Simulation summary

BeGa2O4 (space group R-3, no. 148) / r²SCAN+rVV10 / bulk modulus 161 GPa
MoTeO6 (space group P21) / r²SCAN+U / volume 12 Å³ per atom
Tb5ZrN6 (space group C2/m, no. 12) / r2SCAN / bulk modulus 186 GPa
CaIr2GaAl (space group P4/nmm, no. 129) / r²SCAN+rVV10 / density 9.80 g/cm³ / cohesive energy 5.63 eV/atom / states at Fermi level 0.231 per eV per atom
OsSeS(110) surface (space group Pmn21, no. 31) / r2SCAN / ionization energy 4.7 eV
Hf3SnO8 (space group C2/c) / a learned potential, harmonic, on a structure that the potential relaxed and DFT didn't / lowest optical phonon at Γ (negative if imaginary) by a learned potential 62 cm⁻¹ / highest phonon at Γ without the LO shift by a learned potential 788 cm⁻¹ / lowest phonon among the waves that double the cell (negative if imaginary) by a learned potential 49 cm⁻¹ / most imaginary phonon (negative, or 0 if there is none) by a learned potential 0 cm⁻¹ / top of the phonon spectrum by a learned potential 819 cm⁻¹ / mean phonon frequency by a learned potential 370 cm⁻¹
NaTi2O3(01-12) surface (space group P-3m1, no. 164) / r2SCAN / work function 1.7 eV
Sc3Ti3N5 (space group Cm, no. 8) / r2SCAN / density 4.64 g/cm³ / energy above competing phases 43 meV/atom / cohesive energy 6.46 eV/atom / states at Fermi level 0.38 per eV per atom